First-principles data

compound & symmetry & functional & remark & θ$_{D}$ from the mean sound velocity [K] & observed \\
\hline
γ-molybdenum monocarbide & - & r²SCAN & - & 814.0 & MoC (phase not stated): Debye temperature = 620 K \\
Al$_{2}$PdFe & P4/mmm, No. 123 & HSE12s & - & 551.9 & - \\
In$_{2}$NiIr$_{2}$Ti$_{3}$Mg & Amm2, No. 38 & GGA-PBEsol & - & 331.6 & - \\
ScYLi$_{2}$S$_{4}$ & P2/m, No. 10 & r²SCAN & - & 428.3 & - \\
SnSi$_{5}$Ge$_{6}$ & C222, No. 21 & PET-OMat-S (machine-learned potential) & - & 389.1 & - \\
FeNa$_{2}$H$_{4}$ & I4/mmm, No. 139 & GGA-PBEsol & doubtful & 557.0 & - \\
SnMgBr$_{6}$ & P312, No. 149 & r²SCAN & - & 207.0 & - \\
AlAgSr$_{2}$ & P2$_{1}$/m, No. 11 & GGA-PBEsol & - & 164.8 & - \\
UAs & Pm-3m & rVV10 & - & 185.9 & - \\
YTiTaO6 & P-31c & SOGGA11 & - & 467.4 & - \\
Al$_{2}$GaSb$_{3}$ & P3m1, No. 156 & GGA-PBEsol & - & 271.9 & - \\
CuCaAs & P4/nmm, No. 129 & PET-MAD-S 1.6 (machine-learned potential) & - & 337.0 & - \\
Ga4B3N7 & R3m & GGA-PBEsol & - & 711.2 & - \\
RhHf$_{3}$ & Cmcm, No. 63 & GGA-PBEsol & - & 198.0 & - \\
Al$_{4}$Ga$_{4}$P$_{5}$As$_{3}$ & Pmm2, No. 25 & SevenNet-0 (machine-learned potential) & - & 355.2 & - \\
AlIrBa$_{2}$ & R3m, No. 160 & GGA-PBEsol & - & 96.53 & - \\